DFT results

Ta2N in P-31m | r2SCAN | crystal density 15.67 g/cm^3 | cohesive energy (E_coh) 7.94 eV/atom | DOS at the Fermi level 0.293 per eV per atom [measured: Ta2N (P63/mmc): cohesive energy 7.98 eV per atom (atomization enthalpy at 298 K, thermochemical cycle); Ta2N (hexagonal, P63/mmc): density 15600 kg/m³]
PaFeAcSrO6 in Pc, no. 7 | r2SCAN+U | crystal density 7.78 g/cm^3 | decomposition energy ΔE_d (compound minus competing phases) 78 meV per atom
SrV3NSe4 in Cmc21 | r2SCAN | crystal density 5.21 g/cm^3 | decomposition energy ΔE_d (compound minus competing phases) 154 meV per atom | cohesive energy (E_coh) 4.64 eV/atom | DOS at the Fermi level 0.32 per eV per atom
MoTiNiO6 in P2/c, no. 13 | r2SCAN+U | crystal density 5.24 g/cm^3 | decomposition energy ΔE_d (compound minus competing phases) 3 meV per atom
monostrontium ruthenate in P6_3/mmc, no. 194 | r2SCAN | crystal density 6.22 g/cm^3 | decomposition energy ΔE_d (compound minus competing phases) 44 meV per atom | cohesive energy (E_coh) 5.33 eV/atom | DOS at the Fermi level 0.27 per eV per atom [measured: SrRuO3 (orthorhombic, Pnma): density 6.484 g/cm³]
Cu2SeO6 in P-1, no. 2 | r2SCAN+rVV10 | crystal density 4.48 g/cm^3 | decomposition energy ΔE_d (compound minus competing phases) 40 meV per atom | cohesive energy (E_coh) 3.76 eV/atom
RuSF2 in P2_1, no. 4 | r2SCAN+rVV10 | crystal density 4.88 g/cm^3 | cohesive energy (E_coh) 4.33 eV/atom
Mn2Co2C in P4/mmm | r2SCAN | crystal density 7.08 g/cm^3 | decomposition energy ΔE_d (compound minus competing phases) 176 meV per atom | cohesive energy (E_coh) 4.68 eV/atom | DOS at the Fermi level 0.42 per eV per atom
PtMnNiO5 in Cc, no. 9 | r2SCAN+U | crystal density 7.88 g/cm^3
Pd2SeS in P42/m | r2SCAN+rVV10 | crystal density 7.29 g/cm^3 | decomposition energy ΔE_d (compound minus competing phases) 7 meV per atom | cohesive energy (E_coh) 4.09 eV/atom | DOS at the Fermi level 0.02 per eV per atom
MoLa3S6 in Pmc2_1, no. 26 | r2SCAN+rVV10 | crystal density 5.20 g/cm^3 | decomposition energy ΔE_d (compound minus competing phases) 52 meV per atom | cohesive energy (E_coh) 5.80 eV/atom
SrC3 in P6_3/mmc, no. 194 | r2SCAN+rVV10 | crystal density 3.64 g/cm^3 | decomposition energy ΔE_d (compound minus competing phases) 14 meV per atom | cohesive energy (E_coh) 6.39 eV/atom | DOS at the Fermi level 0.24 per eV per atom
Co5La6GeC5 in P-1, no. 2 | r2SCAN | crystal density 7.10 g/cm^3 | decomposition energy ΔE_d (compound minus competing phases) 100 meV per atom | cohesive energy (E_coh) 5.48 eV/atom | DOS at the Fermi level 0.41 per eV per atom
cesium tetrabromomanganate in P4_2/nnm, no. 134 | r2SCAN | crystal density 3.76 g/cm^3 | cohesive energy (E_coh) 3.10 eV/atom [measured: Cs2MnBr4 (orthorhombic, Pnma): density 3.81 g/cm³ (flotation)]
ZnCoB in C2/m, no. 12 | r2SCAN | crystal density 7.57 g/cm^3 | decomposition energy ΔE_d (compound minus competing phases) 38 meV per atom | cohesive energy (E_coh) 4.28 eV/atom | DOS at the Fermi level 0.28 per eV per atom
IrHfAg2O5 in P2_1/c, no. 14 | r2SCAN | crystal density 10.02 g/cm^3 | decomposition energy ΔE_d (compound minus competing phases) 85 meV per atom | cohesive energy (E_coh) 5.26 eV/atom | DOS at the Fermi level 0.17 per eV per atom
MgSrTe2 in P-3m1, no. 164 | r2SCAN+rVV10 | crystal density 4.87 g/cm^3 | decomposition energy ΔE_d (compound minus competing phases) 67 meV per atom | cohesive energy (E_coh) 3.66 eV/atom
Ir2SnO6 in Cmmm, no. 65 | r2SCAN+rVV10 | crystal density 10.01 g/cm^3 | decomposition energy ΔE_d (compound minus competing phases) 46 meV per atom | cohesive energy (E_coh) 5.24 eV/atom | DOS at the Fermi level 0.29 per eV per atom
Mg2SiO5H2 in P31m, no. 157 | r2SCAN+rVV10 | crystal density 2.71 g/cm^3 | decomposition energy ΔE_d (compound minus competing phases) 12 meV per atom | cohesive energy (E_coh) 5.25 eV/atom
NiTa2H3 in Cc, no. 9 | r2SCAN | crystal density 13.34 g/cm^3 | decomposition energy ΔE_d (compound minus competing phases) 23 meV per atom | cohesive energy (E_coh) 4.78 eV/atom | DOS at the Fermi level 0.41 per eV per atom
Y5Sb3O14 in Pm, no. 6 | r2SCAN | crystal density 5.79 g/cm^3 | decomposition energy ΔE_d (compound minus competing phases) 32 meV per atom | cohesive energy (E_coh) 6.02 eV/atom
PtYAs in P6_3/mmc, no. 194 | r2SCAN | crystal density 9.78 g/cm^3 | decomposition energy ΔE_d (compound minus competing phases) 18 meV per atom | cohesive energy (E_coh) 5.59 eV/atom | DOS at the Fermi level 0.31 per eV per atom
Al2FeTa in Pnma, no. 62 | r2SCAN | crystal density 8.41 g/cm^3 | decomposition energy ΔE_d (compound minus competing phases) 8 meV per atom | cohesive energy (E_coh) 5.28 eV/atom | DOS at the Fermi level 0.39 per eV per atom
Ti2OSe2 in P2_1/m, no. 11 | r2SCAN+rVV10 | crystal density 4.95 g/cm^3 | decomposition energy ΔE_d (compound minus competing phases) 85 meV per atom | cohesive energy (E_coh) 5.53 eV/atom | DOS at the Fermi level 0.18 per eV per atom
Cr2GaNaO4 in R3m, no. 160 | r2SCAN+U | crystal density 4.85 g/cm^3 | decomposition energy ΔE_d (compound minus competing phases) 56 meV per atom | DOS at the Fermi level 0.04 per eV per atom
Sn2WTi in C2/m, no. 12 | r2SCAN | crystal density 9.22 g/cm^3 | decomposition energy ΔE_d (compound minus competing phases) 51 meV per atom | cohesive energy (E_coh) 4.93 eV/atom | DOS at the Fermi level 0.41 per eV per atom
Cu3Ir7Ta30 in Pmmm, no. 47 | r2SCAN | crystal density 17.15 g/cm^3 | cohesive energy (E_coh) 7.85 eV/atom | DOS at the Fermi level 0.72 per eV per atom
Ta2Fe3Ge in P63/mmc | r2SCAN | crystal density 12.22 g/cm^3 | decomposition energy ΔE_d (compound minus competing phases) -39 meV per atom | cohesive energy (E_coh) 5.87 eV/atom | DOS at the Fermi level 0.88 per eV per atom
AlPtBiSe4 in Cmc2_1, no. 36 | r2SCAN+rVV10 | crystal density 7.11 g/cm^3 | decomposition energy ΔE_d (compound minus competing phases) 33 meV per atom | cohesive energy (E_coh) 3.93 eV/atom
Co12Fe3W2Y2 in R-3m, no. 166 | r2SCAN | crystal density 9.37 g/cm^3 | decomposition energy ΔE_d (compound minus competing phases) 135 meV per atom | cohesive energy (E_coh) 4.97 eV/atom | DOS at the Fermi level 0.84 per eV per atom
AuZn2SbO6 in C2/m, no. 12 | r2SCAN+rVV10 | crystal density 6.82 g/cm^3 | decomposition energy ΔE_d (compound minus competing phases) 131 meV per atom | cohesive energy (E_coh) 3.89 eV/atom
SbBr4Cl5 in P-1, no. 2 | optB86b-vdW | crystal density 3.18 g/cm^3 | decomposition energy ΔE_d (compound minus competing phases) 60 meV per atom